First-principles data

Within MACE-MPA-0 (machine-learned potential), the SnGe2SeTe2 (11-20) surface (P3m1) (t_film = 8.4 Å) is found to have a surface formation energy of 0.2 J/m^2. Within PBE, the zinc-blende indium phosphide (110) surface (t_film = 12.5 Å) (remark: doubtful: it includes the strain energy of another functional's geometry) is found to have a surface formation energy of 0.6 J/m^2. As measured, the (110) surface of InP (F-43m) has a surface energy of 0.86 J/m² ((110) face, fracture surface energy). Within EAM (force field), the (100) surface of Ni3Fe (Pmmn) (4.1 Å film) is found to have a surface formation energy of 1.6 J/m^2. Within PBE, the (100) surface of TiCoNiSi6 (I4mm) (7.3 Å film) is found to have a surface formation energy of 1.4 J/m^2.